First-principles data

Q: What does PBEsol give for CaHfGeO5 (space group C2/c)?
A: The enthalpy of formation is -2.8 eV per atom.

Q: What does revTPSS give for Ru2SrSiP (space group I4mm, No. 107)?
A: The enthalpy of formation is -0.8 eV per atom.

Q: What does HSE06+D3(BJ) give for Zr4TeSe7 (space group P3m1, No. 156) (remark: doubtful: it includes the strain energy of another functional's geometry)?
A: The enthalpy of formation is -1.5 eV per atom.

Q: What does PBEsol give for InAuZr (space group Cmcm, No. 63)?
A: The enthalpy of formation is -0.5 eV per atom.

Task: estimate the PBEsol+D3(BJ) result for LiNaGeF6 (space group P312, No. 149).
Answer: enthalpy of formation -2.8 eV per atom

Q: What does r2SCAN give for CsRbInGaO4 (space group I-4)?
A: The enthalpy of formation is -1.8 eV per atom.

Q: What does HSE06 give for Zn3HfIn2 (space group P4/mmm, No. 123)?
A: The enthalpy of formation is 0.0 eV per atom.

Q: What does optB86b-vdW give for Zn6NbTi (space group P4/mmm, No. 123)?
A: The enthalpy of formation is -0.2 eV per atom.